Simulation summary

Task: estimate the r2SCAN result for an interstitial Li atom in sp²-bonded a-BN (in charge state +1, mean value across supercells) (remark: the glass is a bond-switching model).
Answer: Bader charge of Li in the initial-state minimum before the hop 0.91 e, total magnetization at the starting point of the migration path 0 μ_B, nearest-neighbour distance of Li in the initial state of migration 2.00 Å and deformation energy of the glass, initial site of the hop -0.62 eV

Task: estimate the r2SCAN result for a Zn atom (bonded to 4 O; 3.69 Å from the defect) at an O vacancy (charge +2; the missing O was bonded to 2 Ga and 1 Zn; nearest metals Zn at 2.2 Å, Ga at 2.3 Å, Ga at 2.3 Å, Ga at 3.0 Å and Ga at 3.2 Å) in amorphous multicomponent oxide with In, Ga and Zn cations in a mole ratio of 1:2:1 (remark: such values missed their lab check; a learned potential made the glass; the sign means little, as η is near 1).
Answer: nuclear quadrupole coupling constant C_Q of ⁶⁷Zn 23.1 MHz and electric-field-gradient (EFG) asymmetry η 0.90

Q: What does ωB97M-V//r2SCAN+rVV10 give for C2H5 adsorbed on hydroxylated α-Al2O3(0001), with 15.3 bridging OH per nm² (coverage 0.73 per nm², intact) (remark: not checked against measurements)?
A: The binding energy to the surface (negative if bound) is -0.31 eV.

Task: estimate the harmonic transition-state theory on optB88-vdW//rev-vdW-DF2 result for splitting of chemisorbed C2H4 into adsorbed CH2CH and a hydrogen adatom on Si-terminated TaSi2(10-12) (remark: the same calculation in rev-vdW-DF2 missed its lab check on barriers).
Answer: log10(k_f/s⁻¹) at 200 °C 6.5, log10(k_f/s⁻¹) at 300 °C 7.7, log10(k_f/s⁻¹) at 400 °C 8.5, log10(k_rev/s⁻¹) at 300 °C, per site at unit coverages 6.3 and log10 of the probability of reaction per surface impingement from the gas at 300 °C -1.2

Q: What does RPBE//rev-vdW-DF2 give for atomic H adsorbed on Ru(0001) precovered with 1.3 PhEt per nm² (1.59 nm² cell, PhEt: ethylbenzene) (remark: the same calculation in rev-vdW-DF2 missed its lab check on clean surfaces; the clean surface's cell may differ in width)?
A: The adsorption energy difference from the bare surface (positive if weaker) is 0.03 eV.

Q: What does rev-vdW-DF2//r2SCAN+rVV10 give for the reaction In* + 3 F* + CH3OH(g) → In vacancy + InF2(OCH3)(g) + HF(g) at a top In atom (originally bonded to 6 F) on InF3(01-12) (1.17 nm² cell) (remark: r2SCAN+rVV10 missed its lab check on which materials etch)?
A: The total reaction energy per atom removed is 4.53 eV.

Task: estimate the r2SCAN+rVV10//rev-vdW-DF2 result for TaCpN(CO) adsorbed on N-terminated ε-TaN(10-11) (remark: the same calculation in rev-vdW-DF2 missed its lab check).
Answer: formation energy relative to Ta(s), CH4(g), H2O(g), NH3(g) and H2(g) 3.92 eV

Q: What does r2SCAN give for an O vacancy in amorphous Ga-Zn oxide (Ga:Zn = 2:1) (168-atom sample no. 4) (remark: a learned potential made the glass; not checked against measurements)?
A: The long-range migration enthalpy E_m from the ground-state site, q = +2 is 1.41 eV.